Computed values

Compound  Space group  System  Method  Remark  Result
hexagonal La₂O₃  P-3m1  point defect v_La, charge 0, spin 1/2, about C1 symmetry, nucleus: O with 4 La at 2.37 to 2.49 Å, 3.76 Å from the atom with the most spin  DD-PBE0 on HSE06 geometries  a lower, rearranged state exists; the state is in doubt  isotropic ¹⁷O hyperfine coupling a -2.37 MHz; axial ¹⁷O hyperfine coupling b (A∥ = a + 2b) -2.50 MHz; quadrupole coupling eQVzz/h of ¹⁷O -0.87 MHz; net spin on the atom (in its Voronoi cell) 0.013 electrons
protonolysis reaction MoCl₅(g) + HI(g) → MoCl₄I(g) + HCl(g)  -  -  ωB97X-D3(BJ)  -  reaction entropy at 298 K and 1 bar -1.6 J/(mol K); zero-point contribution to the reaction enthalpy 1.6 kJ/mol